DFT results

Within DFT (PBEsol), C₂GeSi₃ (space group Cc) is found to have a shortest interatomic distance of 1.906 Å. GeN₂OSi (space group Cm) was studied in DFT (PBEsol), where its shortest interatomic distance equals 1.632 Å. Cd2P3I (space group C2/c) was studied in r2SCAN meta-GGA, where its shortest interatomic distance equals 2.187 Å. Within DFT (PBE), Sn2Si3C2Ge3 (space group Cm) is found to have a shortest interatomic distance of 1.887 Å. thortveitite-type cadmium diarsenate was studied in DFT (PBE), where its shortest interatomic distance equals 1.708 Å. Co₆Ru (space group C2/m) was studied in DFT (PBEsol), where its shortest interatomic distance equals 2.419 Å. Cd₅HgSe₃Te₃ (space group Cm) was studied in DFT (PBEsol), where its shortest interatomic distance equals 2.623 Å. CoNiAl2 (space group P21) was studied in r2SCAN meta-GGA, where its shortest interatomic distance equals 2.358 Å. Ni₃Sb₂Sn₂ (space group C2/m) was studied in DFT (PBEsol), where its shortest interatomic distance equals 2.523 Å. Lu2Si2O7 (space group C2/m) was studied in DFT (PBEsol), where its shortest interatomic distance equals 1.631 Å. Within DFT (PBEsol), AlTaO₄ (aluminum orthotantalate) (space group C2/m) is found to have a shortest interatomic distance of 1.809 Å. Within DFT (PBEsol), Te5Se (space group C2) is found to have a shortest interatomic distance of 2.697 Å. Within DFT (PBE), Mg₃O₄Zn (space group C2/m) is found to have a shortest interatomic distance of 2.117 Å. Within DFT (PBEsol), Ge₂O₆Ti (space group C2) is found to have a shortest interatomic distance of 1.740 Å. Nb₂Ta₃ (space group C2/m) was studied in DFT-LDA, where its shortest interatomic distance equals 2.776 Å. InGaAlBSb4 (space group Cm) was studied in DFT (PBE), where its shortest interatomic distance equals 2.354 Å. Within DFT (PBEsol), CsInSe₃ (space group P2₁/c) is found to have a shortest interatomic distance of 2.413 Å. Within DFT (PBEsol), Al₂GaInP₄ (space group Cm) is found to have a shortest interatomic distance of 2.339 Å. The (112̄0) facet of CdLi₄P₂ (space group R3̄m) (4.4 Å film) was studied in DFT (PBE) (remark: doubtful), where its shortest interatomic distance equals 2.373 Å. CoMoGe2 (space group P21) was studied in DFT (PBEsol), where its shortest interatomic distance equals 2.361 Å. β-AlGaO₃ was studied in DFT-LDA, where its shortest interatomic distance equals 1.820 Å. HfNiPZr (space group P2₁/m) was studied in DFT (PBE), where its shortest interatomic distance equals 2.306 Å. Au₂CuPt₃ (space group C2/m) was studied in DFT (PBEsol), where its shortest interatomic distance equals 2.674 Å. Within DFT (PBEsol), MoSi₄W (space group C2/m) is found to have a shortest interatomic distance of 2.584 Å. YSc3In2N6 (space group C2/m) was studied in DFT (PBEsol), where its shortest interatomic distance equals 2.246 Å. Cu₂Zn (space group C2/m) was studied in DFT (PBE), where its shortest interatomic distance equals 2.585 Å. Within DFT (PBE), BN₂Sc (space group C2/m) is found to have a shortest interatomic distance of 1.421 Å. Within DFT (PBEsol), CoIr₂ (space group C2/c) is found to have a shortest interatomic distance of 2.564 Å. Within DFT (PBE), CrFeB8 (space group P2/m) is found to have a shortest interatomic distance of 1.705 Å. PdRuSi₂ (space group P2₁) was studied in DFT (PBEsol), where its shortest interatomic distance equals 2.428 Å. Ag (metallic silver) (space group C2/m) was studied in DFT (PBE), where its shortest interatomic distance equals 2.909 Å. The (100) facet of Na₂TeO₃ (sodium tellurate(IV)) (space group Pma2) (5.3 Å film) was studied in r2SCAN meta-GGA (remark: doubtful), where its shortest interatomic distance equals 1.887 Å.